DFT results

Q: What does DD-PBE0 give for a-InGaZnO$_{4}$ (cooled at 270 K/ps) with interstitial O (at a site where it rests at charge 0 as a peroxide ion, with O bonded to Ga at 1.98 Å, Ga at 2.12 Å, and O bonded to In at 2.09 Å, In at 2.22 Å) (remark: a learned potential made the glass; not checked against measurements, and a related check on crystals missed; a single hole may be bound too weakly; one site in one model; a lower form of another sort isn't counted)?
A: The E$_{CBM}$ - E(0/-) is 1.13 eV, the E$_{CBM}$ - E(-/2-) is 2.21 eV, the E(0/-) - E$_{VBM}$ is 2.17 eV and the E(-/2-) - E$_{VBM}$ is 1.08 eV.

Task: estimate the r²SCAN+rVV10+SOC result for substitutional point defect Pb_B in an unsupported h-BN monolayer (remark: the conduction band edge is a weakly bound state; such values missed their lab check).
Answer: E$_{CBM}$ - E(+/0) 5.54 eV and E$_{CBM}$ - E(0/-) 3.53 eV